Simulation summary

formula; system; functional; remark; result
W(CO)₆ on the fluorinated (111) surface of bixbyite Y₂O₃ carrying 3.1 bridging F atoms per nm²; molecular adsorption, coverage 0.52 nm⁻²; r²SCAN+rVV10; -; "net Bader charge of the adsorbate -0.33 e; change in vacuum level on adsorption 0.59 eV"
CH3NC(CH3)N adsorbed on Ni/Si-terminated NiSi(010) (axes b < a < c); -; rev-vdW-DF2; -; "net Bader charge of the adsorbate -1.40 e; adsorbate-induced work function change, one adsorbate per 1.16 nm² -0.85 eV; maximum harmonic vibrational wavenumber of the adsorbate 3040 cm⁻¹"
CH₂ on Mo(110) with 8.9 preadsorbed Cl atoms per nm²; A = 1.12 nm²; rev-vdW-DF2; the layer rearranges into a higher form than its reference, and a lower one may exist; "net Bader charge of the adsorbate -0.74 e; work-function difference between the surface with and without the adsorbate -0.16 eV; maximum harmonic vibrational wavenumber of the adsorbate 2959 cm⁻¹"
Al(CH₃)₂Cl* on acac-precovered NiAl(110) (mixed Al–Ni termination, 2.4 acac ligands/nm²); 1.64 nm² cell, acac: acetylacetonate; rev-vdW-DF2; -; "net Bader charge of the adsorbate -0.20 e; work-function difference between the surface with and without the adsorbate 0.13 eV; maximum harmonic vibrational wavenumber of the adsorbate 3007 cm⁻¹"
MoF₅ adsorbed on the Si-terminated (110) face of Mo₃Si after preadsorption of 5.9 CH₃ species per nm²; A = 1.35 nm²; rev-vdW-DF2; the layer rearranges into a higher form than its reference, and a lower one may exist; "net Bader charge of the adsorbate -1.90 e; work-function difference between the surface with and without the adsorbate 0.64 eV; maximum harmonic vibrational wavenumber of the adsorbate 586 cm⁻¹"
PF₃ on the Al/Rh-terminated (110) surface of RhAl at an initial P coverage of 7.9 atoms nm⁻²; A = 1.01 nm²; rev-vdW-DF2; "the layer has a lower arrangement that the search missed; the search may have missed a lower arrangement of the layer"; "net Bader charge of the adsorbate -0.09 e; work-function difference between the surface with and without the adsorbate 0.25 eV; maximum harmonic vibrational wavenumber of the adsorbate 807 cm⁻¹"
atomic Co adsorbed on Al/Co-terminated CoAl(110) precovered with 2.2 I per nm²; 0.91 nm² cell; rev-vdW-DF2; -; "net Bader charge of the adsorbate -0.31 e; work-function difference between the surface with and without the adsorbate -0.36 eV; maximum harmonic vibrational wavenumber of the adsorbate 229 cm⁻¹"
Si2Cl6 adsorbed on Co/Si-terminated CoSi(100) precovered with 2.6 Me-amd per nm²; 1.56 nm² cell, Me-amd: N,N'-dimethylacetamidinate; rev-vdW-DF2; -; "net Bader charge of the adsorbate -0.88 e; work-function difference between the surface with and without the adsorbate 1.19 eV; maximum harmonic vibrational wavenumber of the adsorbate 534 cm⁻¹"
TaCl₅ on the bare palladium (111) surface; molecular adsorption, coverage 0.95 nm⁻²; r²SCAN+rVV10; -; "net Bader charge of the adsorbate -0.26 e; ΔΦ_ads 0.42 eV"
CHOH_ad on the iridium (211) facet already bearing Cp ligands at a surface density of 1.6 nm⁻²; A = 1.82 nm²; rev-vdW-DF2; -; "net Bader charge of the adsorbate -0.17 e; work-function difference between the surface with and without the adsorbate 0.04 eV; maximum harmonic vibrational wavenumber of the adsorbate 3289 cm⁻¹"
SiCl2N(C(CH3)(NCH3))(CH3) adsorbed on Co/Si-terminated CoSi2(110); -; rev-vdW-DF2; -; "net Bader charge of the adsorbate -0.99 e; adsorbate-induced work function change, one adsorbate per 1.21 nm² -0.62 eV; maximum harmonic vibrational wavenumber of the adsorbate 3061 cm⁻¹"
SiH2Cl adsorbed on Si-terminated NiSi2(111) precovered with 9.5 Cl per nm²; 1.15 nm² cell; rev-vdW-DF2; "the surface itself rearranges; the layer rearranges into a higher form than its reference, and a lower one may exist"; "net Bader charge of the adsorbate 0.16 e; work-function difference between the surface with and without the adsorbate -0.06 eV; maximum harmonic vibrational wavenumber of the adsorbate 2256 cm⁻¹"
CHCHCHCCHCH/Rh(100) adsorption system; -; rev-vdW-DF2; -; "net Bader charge of the adsorbate -0.58 e; adsorbate-induced work function change, one adsorbate per 1.16 nm² -0.70 eV; maximum harmonic vibrational wavenumber of the adsorbate 3013 cm⁻¹"
Hf(C5H5)(NMe2)3 on clean tantalum (110); molecular adsorption, coverage 0.81 nm⁻²; r²SCAN+rVV10; partly dissociated, with a bond stretched by over 18%; net Bader charge of the adsorbate -1.92 e
RuCp2 adsorbed on AlN(0001), with three F for every four top Al atoms; molecular adsorption, coverage 1.00 nm⁻²; r²SCAN+rVV10; "the slab has an unscreened polarization field; a bond of the surface opens"; "net Bader charge of the adsorbate 0.10 e; change in vacuum level on adsorption -1.35 eV"
Al(C2H5)3 adsorbed on Al-terminated γ-TiAl(110) precovered with 2.9 CH3CH(CH3)O per nm²; A = 1.37 nm²; rev-vdW-DF2; it may split as it lands; "net Bader charge of the adsorbate -0.34 e; work-function difference between the surface with and without the adsorbate 0.39 eV; maximum harmonic vibrational wavenumber of the adsorbate 3005 cm⁻¹"
AlH3(N(CH3)3) adsorbed on Al/Ir-terminated IrAl(110) precovered with 15.6 Ir per nm²; A = 1.02 nm²; rev-vdW-DF2; "a bond is so stretched that an adsorbate may be little more than its pieces; an adsorbed state may be short-lived; it may split as it lands"; "net Bader charge of the adsorbate 1.35 e; work-function difference between the surface with and without the adsorbate -2.76 eV; maximum harmonic vibrational wavenumber of the adsorbate 3045 cm⁻¹"
adsorbed Cl atom on Si-terminated tetragonal WSi₂(112) in the presence of preadsorbed O (12.1 atoms nm⁻²); A = 1.24 nm²; rev-vdW-DF2; "the surface itself rearranges; the layer rearranges into a higher form than its reference, and a lower one may exist; may include a further rebuilding of the surface"; "net Bader charge of the adsorbate -0.73 e; work-function difference between the surface with and without the adsorbate -0.31 eV; maximum harmonic vibrational wavenumber of the adsorbate 383 cm⁻¹"
Ru(η5-C5H5)2 on clean TaC (100); molecular adsorption, coverage 0.78 nm⁻²; r²SCAN+rVV10; partly dissociated, with a bond stretched by over 18%; "net Bader charge of the adsorbate -0.45 e; ΔΦ_ads -0.21 eV"
3MS on a bare Ni(111) slab; molecular adsorption, coverage 1.20 nm⁻²; r²SCAN+rVV10; at best metastable, as a reacted form is lower in r2SCAN+rVV10; "net Bader charge of the adsorbate -0.04 e; ΔΦ_ads -0.25 eV; unsigned net spin moment of the adsorbate by Hirshfeld population analysis 0.00 μB"
SiH₂Cl₂ on the Si-terminated IrSi(011) surface (axes b < a < c) with a precoverage of 8.9 Cl per nm²; A = 1.57 nm²; rev-vdW-DF2; -; "net Bader charge of the adsorbate 0.01 e; work-function difference between the surface with and without the adsorbate 0.17 eV; maximum harmonic vibrational wavenumber of the adsorbate 2226 cm⁻¹"
Zn(C₂H₅)₂ on Ru(0001) with 15.7 preadsorbed Zn atoms per nm²; A = 1.02 nm²; rev-vdW-DF2; -; "net Bader charge of the adsorbate -0.14 e; work-function difference between the surface with and without the adsorbate -0.17 eV; maximum harmonic vibrational wavenumber of the adsorbate 2981 cm⁻¹"
Hf(NEtMe)4 adsorbed on Si0.5Ge0.5(100), with OH on each dimer's Si and H on its Ge, on alternate sides of the row; molecular adsorption, coverage 0.41 nm⁻²; r²SCAN+rVV10; "one random arrangement of the alloy; at best metastable, as a reacted form is lower in r2SCAN+rVV10"; "net Bader charge of the adsorbate 0.13 e; change in vacuum level on adsorption -0.43 eV"
adsorbed SiH₃SiH₂SiH₂ on Si/Ti-terminated Ti₅Si₃(0001); -; rev-vdW-DF2; "the program warned about an electronic state; an adsorbate has partly split; some starts fell apart, so it may be short-lived"; "net Bader charge of the adsorbate -1.39 e; adsorbate-induced work function change, one adsorbate per 1.44 nm² 0.23 eV; maximum harmonic vibrational wavenumber of the adsorbate 2096 cm⁻¹"
NF3 adsorbed on hydroxylated β-Ga2O3(010), with 5.8 terminal OH and 5.8 bridging OH per nm²; coverage 0.73 per nm², intact; r²SCAN+rVV10; at best metastable, as a reacted form is lower in r2SCAN+rVV10; "net Bader charge of the adsorbate -0.01 e; change in vacuum level on adsorption -0.05 eV"